DFT results

When Sr2CuTcO5 [Pmmm] is calculated with r2SCAN, the magnetic moment per atom is 0.00 μB/atom.
We ran r²SCAN+rVV10 on alpha-KHF2 [I4/mcm] and found that its magnetic moment per atom is 0.00 μB/atom.
We ran r²SCAN+rVV10 on HgB2S4 [P21/c] and found that its magnetic moment per atom is 0.00 μB/atom.
When NaBiO2 [C2/c] is calculated with HSE06, the magnetic moment per atom is 0.00 μB/atom.
When SrIr2SnAs [P4/nmm] is calculated with r2SCAN, the magnetic moment per atom is 0.00 μB/atom.
When PuNb2Si2Sb2 [I4/mmm] is calculated with PBE, the magnetic moment per atom is 0.83 μB/atom.
We ran r²SCAN+rVV10 on CsCdScSe3 [Cmcm] and found that its magnetic moment per atom is 0.00 μB/atom.
When La2MnAs2S [Pmmn] is calculated with r2SCAN, the magnetic moment per atom is 0.00 μB/atom.
We ran r²SCAN+rVV10 on tin monosulfide [R-3m] and found that its magnetic moment per atom is 0.00 μB/atom.
We ran r²SCAN+U on Fe3V5O12 [P1] and found that its magnetic moment per atom is 0.00 μB/atom.
We ran PBE on BiAlSiO5 [P-1] and found that its magnetic moment per atom is 0.00 μB/atom.
We ran PBE on Ca3GeO [Pnma] and found that its magnetic moment per atom is 0.00 μB/atom.
When Li7Al3SiAs [R3m] is calculated with PBE, the magnetic moment per atom is 0.00 μB/atom.
We ran PBE on U2As3 [Pnma] and found that its magnetic moment per atom is 0.00 μB/atom.
We ran r2SCAN on Na4CrSe2Br3 [R-3m] (remark: the magnetic order is undecided) and found that its magnetic moment per atom is 0.00 μB/atom.
We ran r²SCANh on manganese tetrafluoride [I41md] and found that its magnetic moment per atom is 0.60 μB/atom.